{"formula": "a-SiO2 with a surface OH coverage of 4.1 per nm²", "case": "reaction [C2H2N3]* + Hf(NMe2)4 → NMe2* + [C2H2N3]Hf(NMe2)3 (Hf(NMe2)4 = tetrakis(dimethylamido)hafnium) at a full inhibitor layer of 1,2,4-triazole (bound by triazole + OH* → C2H2N3* + H2O; 3.4 per nm²), 1.45 nm² cell", "xc": "ωB97M-V//r2SCAN+rVV10", "remark": "not checked against measurements; one patch of a glass that a learned potential made; the slab has a lower form", "reaction energy to the adsorbed products, relative to the separated reactants [eV]": -1.90, "E(separated products) − E(separated reactants) [eV]": -0.77}
{"formula": "gaseous GaBr3(C2H4)", "case": "name: tribromo(ethylene)gallium", "xc": "binary-encounter-Bethe (BEB) theory on Hartree-Fock orbitals with an ωB97M-V threshold", "remark": "not checked against measurements", "total electron-impact ionization cross section at the peak [Å²]": 18.9, "electron energy at which the ionization cross section peaks [eV]": 67}
{"formula": "reduced-density amorphous InGaZnO4 (ρ = 5.24 g cm⁻³)", "case": "O atom (neighbours Ga at 1.81 Å (which has 3 O), Zn at 1.94 Å (4 O), Zn at 1.95 Å (4 O); 2.88 Å from the defect) at an O vacancy (charge +1; the missing O was bonded to 2 Ga and 1 Zn; nearest metals Ga at 1.7 Å, Ga at 1.8 Å, Zn at 3.3 Å, Ga at 3.9 Å and In at 3.9 Å)", "xc": "HSE06 on r2SCAN geometries", "remark": "a learned potential made the glass; this form is never the stable one in HSE06", "integrated s spin density within the atom's PAW sphere [electrons]": 0.005, "on-site p spin magnetisation within the PAW radius [electrons]": 0.047}
{"formula": "cyclo[C(CH2CH3)(SiH3)CHCHCHCH] adsorbed on Co/Si-terminated CoSi2(110)", "xc": "rev-vdW-DF2", "remark": "this method missed its lab check on binding energies", "Gibbs free energy change on adsorption (harmonic) at 200 °C and 10 Pa [eV]": -0.14, "Gibbs free energy change on adsorption (harmonic) at 300 °C and 10 Pa [eV]": 0.17, "Gibbs free energy change on adsorption (harmonic) at 400 °C and 10 Pa [eV]": 0.47}
{"formula": "the gas-phase dissociative ionization e⁻ + SiMe(vinyl) → Si(vinyl) + CH3⁺ + 2 e⁻", "xc": "CCSD(T)//ωB97X-D3(BJ)", "remark": "not checked against measurements", "thermochemical threshold at 0 K [eV]": 12.96}
{"formula": "gas-phase dissociative ionization e⁻ + iPr → CMe2⁺ + H + 2 e⁻", "case": "parent molecule: isopropyl radical", "xc": "ωB97M-V//ωB97X-D3(BJ)", "remark": "not checked against measurements", "thermochemical threshold at 0 K [eV]": 11.84}
{"formula": "decomposition of surface-bound CHNH to surface-bound HCN and hydrogen adatom on Mo(321)", "xc": "harmonic transition-state theory on rev-vdW-DF2", "remark": "this method missed its lab check on barriers", "log10 k_fwd (s⁻¹) at 200 °C": 3.1, "log10 k_fwd (s⁻¹) at 300 °C": 4.9, "log10 k_fwd (s⁻¹) at 400 °C": 6.2, "log10(k_rev/s⁻¹) at 300 °C, per site at unit coverages": -3.1}
{"formula": "gaseous InF3(SMe2)", "case": "name: (dimethyl sulfide)trifluoroindium", "xc": "binary-encounter-Bethe (BEB) theory on Hartree-Fock orbitals with an ωB97M-V threshold", "remark": "not checked against measurements", "electron-impact ionisation rate coefficient for Maxwellian electrons at kT = 2 eV [m³/s]": 9.9e-17, "electron-impact ionisation rate coefficient for Maxwellian electrons at kT = 3 eV [m³/s]": 1.1e-15, "electron-impact ionisation rate coefficient for Maxwellian electrons at kT = 5 eV [m³/s]": 1e-14, "electron-impact ionisation rate coefficient for Maxwellian electrons at kT = 10 eV [m³/s]": 7e-14}
{"formula": "isolated system of one neutral calcium atom and one neutral nickel atom", "case": "lowest electronic state found, head-on collision, by centre-of-mass energy", "xc": "scalar-relativistic MP2", "remark": "not checked against measurements; far from CCSD(T), as second order isn't enough", "minimum approach distance at an energy of 1 eV [angstrom]": 1.480, "minimum approach distance at an energy of 3 eV [angstrom]": 1.421, "minimum approach distance at an energy of 10 eV [angstrom]": 1.298, "minimum approach distance at an energy of 30 eV [angstrom]": 1.131}
{"formula": "gas-phase dissociative electron attachment e⁻ + RhCp(C2Me2)(CO) → RhCp(CO)⁻ + MeC≡CMe", "case": "C2Me2: 2-butyne", "xc": "B2GP-PLYP-D3(BJ)//ωB97X-D3(BJ)", "remark": "not checked against measurements", "thermochemical threshold at 0 K [eV]": 0.43}
{"formula": "isolated system of one neutral sodium atom and one neutral mercury atom", "case": "lowest electronic state found, head-on collision, by centre-of-mass energy", "xc": "scalar-relativistic PBE0", "remark": "not checked against measurements", "minimum approach distance at an energy of 1 eV [angstrom]": 2.268, "minimum approach distance at an energy of 3 eV [angstrom]": 1.966, "minimum approach distance at an energy of 10 eV [angstrom]": 1.620, "minimum approach distance at an energy of 30 eV [angstrom]": 1.326, "minimum approach distance at an energy of 100 eV [angstrom]": 1.032, "minimum approach distance at an energy of 300 eV [angstrom]": 0.779}
{"formula": "amorphous In-Ga-Zn-O (In:Ga:Zn = 2:2:1)", "case": "In atom (neighbours O at 2.12, 2.16, 2.16 and 2.18 Å; H at 1.75 Å; nearest metal Ga at 3.24 Å; 1.75 Å from the defect) at interstitial H (charge -1; as H on metal; nearest metals In at 1.7 Å, Ga at 2.5 Å, Ga at 2.6 Å, Zn at 3.2 Å and Ga at 3.3 Å)", "xc": "LAK ΔSCF on r2SCAN geometries", "remark": "not checked against measurements; a learned potential made the glass; usually not the lowest form at this charge; includes a lasting rearrangement of the glass; without the cell's charged background, about 0.2 eV higher per unit of positive charge", "In 3d chemical shift in binding energy, referenced to the average of all In sites in the defect-free film [eV]": -0.40}